formula & system & method & remark & ΔE vs. Pca2_1 [meV per formula unit] \\
\hline
antipolar orthorhombic HfO2 (Pbca) with 3.12% N substitution on the anion sublattice and 1.56% compensating vacancies on the O sublattice & stress-free, Hf32O61N2 cell & DFT (PBEsol) & not checked against measurements & -13.5 \\
tetragonal (P42/nmc) ZrO2 with Gd on 3.12% of the cation sites, Ga on 3.12% of the cation sites and compensating vacancies on 1.56% of the O sites & stress-free, one quasi-random Zr30GdGaO63 cell & DFT-LDA & the same calculation in r2SCAN+rVV10 missed its lab check & -23.3 \\
non-polar orthorhombic (Pbcn) ZrO2 with Mo on 12.5% of the cation sites and compensating vacancies on 6.25% of the cation sites & stress-free, one quasi-random Zr26Mo4O64 cell & r2SCAN+rVV10 & not checked against measurements & 19.4 \\
Hf0.5Zr0.5O2:Sc (12.5 cat%) in the monoclinic P21/c phase with compensating V_O on 3.12% of sites & stress-free, one quasi-random Hf14Zr14Sc4O62 cell & DFT (PBEsol) & not checked against measurements & -48.6 \\
antipolar orthorhombic (Pbca) ZrO2 with Y on 6.25% of the cation sites and compensating vacancies on 1.56% of the O sites & stress-free, one quasi-random Zr30Y2O63 cell & r2SCAN meta-GGA & not checked against measurements & -5.2 \\
monoclinic (P21/c) Hf0.5Zr0.5O2 with La on 6.25% of the cation sites, Ga on 6.25% of the cation sites and compensating vacancies on 3.12% of the O sites & stress-free, one quasi-random Hf14Zr14La2Ga2O62 cell & HSE06 on r2SCAN+rVV10 geometries & not checked against measurements & -42.0 \\
tetragonal P42/nmc phase of ZrO2 with La (3.12% of cation sites) and Al (3.12% of cation sites), charge-balanced by vacancies on 1.56% of the O sublattice & stress-free, one quasi-random Zr30LaAlO63 cell & DFT-LDA & the same calculation in r2SCAN+rVV10 missed its lab check & -27.1 \\
antipolar Pbca phase of HfO2 with Y and Ta substituted on 6.25% and 6.25% of the cation sites, respectively & stress-free, one quasi-random Hf28Y2Ta2O64 cell & DFT (PBEsol) & not checked against measurements & -16.1 \\
orthorhombic antipolar ZrO2 (space group No. 61, Pbca) containing cerium on 3.12% of its cation sites & stress-free, one quasi-random Zr31CeO64 cell & DFT-LDA & not checked against measurements & -11.7 \\
orthorhombic antipolar HfO2 (space group No. 61, Pbca) containing carbon on 3.12% of its cation sites & stress-free, one quasi-random Hf31CO64 cell & r2SCAN meta-GGA & not checked against measurements & -12.0 \\
monoclinic P21/c phase of Hf0.5Zr0.5O2 with 6.25 cat.% Ge and an uncompensated O-vacancy site fraction of 3.12% & stress-free, one quasi-random Hf15Zr15Ge2O62 cell & r2SCAN+rVV10 & not checked against measurements & -16.7 \\
antipolar orthorhombic (Pbca) ZrO2 with La on 6.25% of the cation sites, Y on 6.25% of the cation sites and compensating vacancies on 3.12% of the O sites & stress-free, one quasi-random Zr28La2Y2O62 cell & r2SCAN+rVV10 & not checked against measurements; the polar phase is strongly distorted & 1.1 \\
P21/c-phase Hf0.5Zr0.5O2 with 12.5% of cation sites Al, 6.25% of cation sites Ge and 3.12% of O sites vacant to compensate charge & stress-free, one quasi-random Hf13Zr13Al4Ge2O62 cell & DFT (PBEsol) & not checked against measurements; the polar phase is strongly distorted & -76.1 \\
antipolar orthorhombic (Pbca) Hf0.5Zr0.5O2 with Ti on 12.5% of the cation sites & stress-free, one quasi-random Hf14Zr14Ti4O64 cell & DFT-LDA & not checked against measurements & -12.6 \\
antipolar orthorhombic (Pbca) ZrO2 with Y on 12.5% of the cation sites, Si on 6.25% of the cation sites and compensating vacancies on 3.12% of the O sites & stress-free, one quasi-random Zr26Y4Si2O62 cell & r2SCAN+rVV10 & not checked against measurements & 6.8 \\
antipolar orthorhombic HfO2 (Pbca) with 6.25 cat.% Gd, 3.12 cat.% Si and charge-compensating oxygen vacancies (1.56% of O sites) & stress-free, one quasi-random Hf29Gd2SiO63 cell & r2SCAN meta-GGA & not checked against measurements & -7.4 \\